Calculated properties

We ran HISS on a N-for-C substitution adjacent to an O-for-C substitution in 4H-SiC (hk configuration on the C sublattice, M = 1 μB (q = 0) and 0 μB (q = -1), metastable geometry in the 0 charge state) (remark: one charge is never the lowest (negative U); it has rearranged away from the named sites; one vibration describes it poorly; such barriers missed their lab check, and real ones can be far lower) and found that its classical thermal barrier for electron capture from the 1D configuration-coordinate model, starting charge state 0 is 0.17 eV.
When a Co-for-Ga substitution in β-Ga$_{2}$O$_{3}$ (gallium site having 6 oxygen neighbours, mean distance 2.00 Å, excess of spin-up over spin-down worth 2 μB at charge 0 and 3 μB at charge -1, charge 0 relaxed to a metastable form) is calculated with r2SCAN (remark: a lower electronic state was found; the host also self-traps holes; from an extrapolated curve; such barriers missed their lab check, and real ones can be far lower), the classical hole capture barrier at charge -1 from the configuration coordinate diagram is 0.21 eV.